{"formula": "a-In–Ga–Zn–O with cation ratio In:Ga:Zn = 2:1:1", "case": "Zn atom (neighbours O at 1.91, 1.95 and 2.02 Å; H at 1.72 Å; nearest metal Zn at 2.98 Å; 1.72 Å from the defect) at an O vacancy holding two H (charge +2; as one H on metal and a hydroxyl; the missing O was bonded to 1 In, 1 Ga and 2 Zn; nearest metals In at 1.8 Å, Zn at 2.0 Å, Zn at 2.2 Å, Ga at 2.4 Å and Zn at 3.6 Å)", "xc": "LAK ΔSCF on r²SCAN geometries", "remark": "not checked against measurements; a learned potential made the glass; without the cell's charged background, about 0.2 eV higher per unit of positive charge", "XPS chemical shift ΔE_b of the Zn 2p level relative to its mean in the defect-free film [eV]": 0.31}